Computed values

Mn4FeNi5 [C2/m], (100) facet, film thickness 11.5 Å / HSE06 (remark: doubtful: it includes the strain energy of another functional's geometry) / surface energy: 1.87 J/m²
BaRuIrGe2 [I-4m2], (100) facet, film thickness 17.1 Å / PBEsol / surface energy: 1.55 J/m²
CaSn2S5 [Pmmn], 2D form, 1 monolayer / N12 (remark: doubtful) / hole mass (harmonic mean over directions): 0.731 m_e
InAlSe2 [I4/mcm], (100) facet, film thickness 12.2 Å / HSE06 (remark: doubtful: it includes the strain energy of another functional's geometry) / surface energy: 0.10 J/m²
MgAl2Se4 [I-4], neutral Al-on-Mg antisite, 56-atom cell, from the pure elements / HSE06 (remark: doubtful: it includes the strain energy of another functional's geometry) / formation energy: 2.71 eV
BaMg2AgGa [I4mm], (100) surface, 7.0 Å film / PBEsol / work function: 3.15 eV
ScCo4Sb2 [P42/mnm] / BEEF-vdW / magnetic moment: 0.63 μB per atom
Co5Pd [P4/mmm] / MEAM (force field) / shear modulus (Hill average): 101.5 GPa / Young's modulus (Hill average): 263.3 GPa / elastic constant C11: 360.4 GPa / elastic constant C12: 133.3 GPa / elastic constant C13: 160.4 GPa / elastic constant C33: 313.5 GPa